Calculated properties

Within r2SCAN, Sc6C3Se2 (space group C2/m) is found to have an enthalpy of formation of -1.18 eV atom⁻¹.
Within r2SCAN, Ba2Ag2Al (space group C2/c, no. 15) is found to have a ⟨V_Bader⟩(Ba) of 30.6 Å^3, a ⟨V_Bader⟩(Ag) of 31.1 Å^3 and a ⟨V_Bader⟩(Al) of 28.6 Å^3.
Pd6Au3Ga (space group P2_1/m, no. 11) was studied in r2SCAN, where its minimum Pd–Ga interatomic distance equals 2.51 angstrom, its minimum Pd–Pd interatomic distance equals 2.71 angstrom and its minimum Pd–Au interatomic distance equals 2.74 angstrom.
Cs3Pu2Cl8 (space group P-1, no. 2) was studied in HSE06, where its calculated direct gap E_g^dir equals 0.57 eV.
Within r2SCAN, Mg3ZrIn4 (space group I4/mmm) is found to have a G of 23.4 GPa, an elastic modulus (E) of 62.2 GPa, a Poisson's ratio ν of 0.33, a ρ of 5.88 g cm⁻³, a bulk modulus (K) of 61.5 GPa and an elastic anisotropy (universal index) of 0.94.
Within r2SCAN, In5Ga2Sn (space group P-1, no. 2) is found to have an enthalpy of formation of 0.06 eV atom⁻¹.
Within r2SCAN, Y2Zn6Ge3 (space group P-62m, no. 189) is found to have a ⟨ε_2^inter⟩ (800–2500 nm) of 18.
Within r2SCAN, Th6Mg23 (space group Fm-3m, no. 225) is found to have an average net Bader charge per Th atom of 0.11 e and an average net Bader charge per Mg atom of -0.03 e.
Within r2SCAN, La3Au2Zn3 (space group Cmcm) is found to have a number of electrons in occupied 5d states per La atom of 2.5, a lanthanum 5d band centre (filled states only, Fermi level at zero) of -2.03 eV, a number of electrons in occupied 4f states per La atom of 0.2, a lanthanum 4f band centre (filled states only, Fermi level at zero) of -1.62 eV, a number of electrons in occupied 5d states per Au atom of 9.6 and a gold 5d band centre (filled states only, Fermi level at zero) of -5.03 eV.
Within r2SCAN, Hf2Ir3In2 (space group R-3m, no. 166) is found to have a ⟨ε_2^inter⟩ (800–2500 nm) of 22.
Sr4CrNb3O12 (space group Im-3m, no. 229) was studied in r2SCAN+U, where its logarithmic derivative of the magnetic moment with respect to volume equals 0.49 and its bulk modulus (K) equals 182 GPa.
PbMnF6 (space group Fm-3m, no. 225) was studied in r2SCAN+U, where its cell volume per atom equals 19.0 Å^3/atom.
Sc3Pt4Al (space group P4/mmm, no. 123) was studied in r2SCAN, where its bulk modulus K equals 160 GPa.
Within r2SCAN, Ce2Co3Si5 (space group Ibam) is found to have a minimum Co–Si interatomic distance of 2.29 angstrom and a minimum Ce–Si interatomic distance of 2.87 angstrom.
Within r2SCAN+U, Li3Cr3GeO8 (space group R-3m, no. 166) is found to have a magnetic moment of 0.00 μ_B/atom.
Within r2SCAN, Nb2AlC MAX phase is found to have a product of resistivity and electron mean free path along the least favourable axis of 42.3 ×10⁻¹⁶ Ω m².